Si, Ta(Si) center, charge 0, spin 1/2, about D2d symmetry, nucleus: Si with 4 Si at 2.35 to 2.36 Å, 3.9 Å from the atom with the most spin, mean of 8 alike
functional: r2SCAN on HSE06 geometries
site spin magnetisation (Voronoi-cell integration): 0.014 electrons

hydrogenated amorphous silicon carbonitride (SiCN:H) with 39% H (modelled as Si36N22C28H54), reaction Si-CH3 + HF → Si-F + CH4 of one molecule with one Si-CH3 bond, at one 1.86 Å bond picked as typical, with the attacked Si bonded to 3 N and 1 C, and the leaving C to 3 H and 1 Si at angles of 109°, 112° and 113° to the bond
functional: transition-state theory on r2SCAN+rVV10
remark: not checked against measurements; the glass is a bond-switching model; no tunnelling or back reaction
log10(A/s⁻¹) at 25 °C (ZPE term included in A): 14.1
log₁₀ k (k in s⁻¹, from the reactant complex, 400 °C): -0.5
log10(r/s⁻¹) for the per-bond rate r at 400 °C and an equilibrium gas pressure of 1 bar: -4.2
log10(A/s⁻¹) at 400 °C (ZPE term included in A): 13.4
log₁₀ k (k in s⁻¹, from the reactant complex, 900 °C): 5.2
log10(r/s⁻¹) for the per-bond rate r at 900 °C and an equilibrium gas pressure of 1 bar: 0.1

low-density SiO₂ glass, one He atom, transition-state structure in one cell's limiting constriction, whose centre lies 2.83 Å from the nearest atom of the undistorted network, shortest contact 2.85 Å from guest He to host O
functional: r2SCAN+rVV10
remark: the glass is a bond-switching model; what the saddle joins is unconfirmed
harmonic wavenumber ν̃ of the highest-frequency guest mode in a rigid glass matrix: 150 1/cm

monoclinic HfO₂, Feᵢ center, charge +1, spin 3/2, about Ci symmetry, nucleus: O with 1 Fe at 2.01 Å and 3 Hf at 2.09 to 2.18 Å, 2.01 Å from the atom with the most spin, mean of 2 alike
functional: r2SCAN on HSE06 geometries
remark: the sign means little, as η is near 1
C_Q(¹⁷O): -1.42 MHz

amorphous indium-zinc oxide (1:1 In:Zn), In atom (neighbours O at 2.08, 2.14, 2.15, 2.17 and 2.24 Å; nearest metal In at 3.16 Å; 2.18 Å from the defect) at an O vacancy (charge +1; the missing O was bonded to 4 In; nearest metals In at 1.9 Å, In at 2.2 Å, In at 2.7 Å, In at 2.7 Å and Zn at 3.1 Å)
functional: HSE06 on r2SCAN geometries
remark: a learned potential made the glass; it may ionize in a larger cell; this form is never the stable one in HSE06
l = 0 component of the spin population in the atom's PAW augmentation sphere: 0.016 electrons
p-projected spin density integrated over the atomic PAW sphere: 0.012 electrons
d-projected spin population within the atomic PAW sphere: 0.004 electrons

the reaction MoO(NH)Cl3* + H* → MoO(NH)Cl2* + HCl* on Mo/N-terminated β-Mo2N(001)
functional: harmonic transition-state theory on RPBE//rev-vdW-DF2
remark: a lower minimum than the products' lies just after the saddle; a much lower path may exist; only an estimate, as no saddle converged
log10 of the reverse rate constant in s⁻¹ at 300 °C, per site at unit coverages: 7.0

Ag in place of Li at the 180° domain wall on (11-20) in R3c LiNbO3, the Y wall, charge 0, defect at (0.25, 0.25, 0.25) of the non-polar parent's rhombohedral cell, one defect per 82 Å² of wall
functional: r2SCAN+rVV10
remark: not checked against measurements
E_a for the wall step through the defect, easier direction: 0.071 eV
activation energy for the domain wall to step through the defect (harder direction): 0.172 eV
overall barrier to wall passage through the defect, lower-barrier direction: 0.328 eV
highest overall energy barrier for domain-wall motion past the defect in the harder direction: 0.328 eV
DW migration barrier, defect-free, same wall area: 0.212 eV

heavily doped InP (F-43m) with 3.12% substitution of P by O ([O] = 6.1×10²⁰ cm⁻³), non-SOC calculation, ordered array of charge-neutral dopants, undoped r2SCAN+rVV10 cell parameters
functional: r²SCAN
remark: not checked against measurements; its carriers are neither clearly free nor bound
calculated mean energy of the in-gap impurity band above the valence band maximum: 1.05 eV
calculated E_bottom(in-gap impurity band) − E_V: 0.41 eV
calculated upper limit of the impurity-induced band of gap states above the valence band maximum (VBM): 1.17 eV
occupied fraction of the impurity-derived gap states: 50 %
weight of the in-gap impurity states on the O site: 6 %
projection of the in-gap impurity band onto the atoms adjacent to O: 37 %

B-Ta₂O₅ in C2/c, #15, Siᵢ center, at the chemical-potential limit giving the lowest formation energy, Δμ(Si) = -0.85 eV (elemental reference)
functional: r2SCAN with HSE06 band edges
remark: a lower state may be missing; an unsure finite-size correction; not checked against measurements
formation energy at the VBM for charge state +4: -13.19 eV
E_form (E_F at midgap): -3.71 eV

La₇Ir₃ in P6₃mc, #186, at the r2SCAN equilibrium geometry
functional: r2SCAN + Boltzmann transport with a constant mean free path
remark: this method missed its lab check
n_H(295 K) from the magnitude of the mean Hall coefficient: 1.32 ×10²² cm⁻³
ratio of Hall mobility to mean free path (in nm) at 295 K: 1.68 cm²/(V s)

CaPd₂Al₃ in P6/mmm, #191, at the r2SCAN equilibrium geometry
functional: r2SCAN + Boltzmann transport with a constant relaxation time
remark: this method missed its lab check on Hall coefficients for a constant mean free path; a component's sign depends on the scattering that is assumed
ordinary R_H (B ∥ a, B → 0, 295 K): -0.335 ×10⁻¹⁰ m³/C
low-field ordinary Hall coefficient R_H at 295 K for B ∥ c: -1.21 ×10⁻¹⁰ m³/C
direction-averaged ordinary low-field Hall coefficient R_H at 295 K (negative for electrons): -0.627 ×10⁻¹⁰ m³/C

GaP, (V(P) + V(Ga)) complex, charge -1, spin 1/2, about Cs symmetry, nucleus: P with 4 Ga at 2.33 to 2.38 Å, 2.33 Å from the atom with the most spin, mean of 2 alike
functional: PBEsol on HSE06 geometries
remark: this charge is never the stable one
site spin magnetisation (Voronoi-cell integration): 0.031 electrons

bare bixbyite In2O3(111), etch step CH3Cl(g) → CH3 (on 1 O) + Cl (on 2 In) (CH3Cl breaking its C-Cl bond), 1.78 nm² cell
functional: r2SCAN+rVV10
vibrational zero-point correction to ΔE‡ with respect to the pre-reaction adsorption complex: -0.04 eV
ZPE correction to the transition-state energy relative to the separated reactants: -0.01 eV
ZPE correction to E_ads (before reaction): 0.04 eV
ΔE_ZPE for forming the product from the separated reactants: 0.06 eV

gaseous TaI, name: tantalum monoiodide
functional: B2GP-PLYP-D3(BJ)//ωB97X-D3(BJ)
remark: a ground state's spin is unsure
electronic energy difference (triplet minus quintet): 0.01 eV

a-SiOₓ with x = 1.5 and one extra Zn atom, for q = 0, averaged over cells with only the lowest-energy site of each counted
functional: HSE06 on r2SCAN geometries
remark: not checked against measurements; the glass is a bond-switching model
dissolution energy with respect to a free Zn atom: 0.14 eV

reaction Al(hfac)(CH3)2* → Al(hfac)(CH3)* + CH3* on Rh(111), hfac: hexafluoroacetylacetonate
functional: harmonic transition-state theory on r2SCAN+rVV10//rev-vdW-DF2
remark: the same calculation in rev-vdW-DF2 missed its lab check on barriers; the barrier may be far too high, as the path may not begin at the reactant's lowest pose; the path may not begin at the reactant's pose; the slab's lower magnetic state isn't used
log10 of the reverse rate constant in s⁻¹ at 300 °C, per site at unit coverages: 4.8
log10 of the reaction probability per incident gas molecule at 300 °C: 0.0

gaseous AlEtCl2, name: dichloro(ethyl)aluminium
functional: ωB97M-V//ωB97X-D3(BJ)
remark: not checked against measurements
EA_ad: 0.72 eV
anion VDE: 1.79 eV

clean GaAs(111)B-2×2, reaction AsH3(g) → AsH2* + H* (dissociative adsorption) at two atoms of one trimer (bare As and bare As), 1.66 nm² cell
functional: HSE06-D3(BJ)//r2SCAN+rVV10
remark: r2SCAN+rVV10 missed its lab check on barriers
E_a from the adsorbed state: 2.07 eV
E_TS − E(separated reactants): 1.65 eV
activation energy for the back reaction: 2.09 eV
overall kinetic barrier (largest cumulative energy climb between any state and a later one): 2.07 eV

gas-phase dissociative ionization e⁻ + AsH2(NMe2) → AsH(NMe2) + H⁺ + 2 e⁻
functional: ωB97M-V//ωB97X-D3(BJ)
remark: not checked against measurements
0 K thermochemical threshold energy: 16.29 eV

Ti on free-standing pristine 1L 1H-MoS₂ under +6% biaxial strain (tensile), at its adsorption site
functional: r2SCAN+rVV10
remark: the spin state depends on the k-mesh
Hirshfeld magnetic moment of Ti: 1.80 μ_B
total spin magnetic moment: 2 μ_B

a-Al₂O₃ (7.2 OH/nm²), reaction C4H4N* + H2 → pyrrole + H* at a full inhibitor layer of pyrrole (bound by pyrrole + OH* → C4H4N* + H2O; 2.7 per nm²), 1.11 nm² periodic slab model
functional: ωB97M-V//r2SCAN+rVV10
remark: r2SCAN+rVV10 missed its lab check on layers' densities and losses; a higher saddle may lie on the way; one patch of a glass that a learned potential made; the slab has a lower form
activation barrier relative to the adsorbed state: 1.83 eV
energy of the transition state with respect to the separated reactants: 1.69 eV

NH3 adsorbed on Ru(0001) precovered with 1.3 chd per nm², 1.59 nm² cell, chd: 1,3-cyclohexadiene
functional: RPBE//rev-vdW-DF2
remark: the same calculation in rev-vdW-DF2 missed its lab check on clean surfaces; the search may have missed a lower arrangement of the layer; the clean surface's cell may differ in width
weakening of adsorption relative to the clean surface (positive if weaker): 0.18 eV

free pair of neutral silver and tin atoms, lowest-lying state found, central collision (b = 0), energy in the centre-of-mass frame
functional: scalar-relativistic ωB97M-V
remark: not checked against measurements
minimum approach distance at an energy of 1000 eV: 0.717 Å
minimum approach distance at an energy of 3000 eV: 0.518 Å

nitrogen incorporated in place of oxygen in an amorphous Ga-Zn-O network (Ga-to-Zn ratio of 2 to 1), O site, pre-defect bonds to Ga of 1.84/1.86/1.89 Å, E_F = E_C, vs. ½N₂ and ½O₂
functional: DD-PBE0
remark: a learned potential made the glass; not checked against measurements, and a related check on crystals missed; one site in one model
charged-state formation energy (q = +1): 6.59 eV
charged-state formation energy (q = -1): 2.96 eV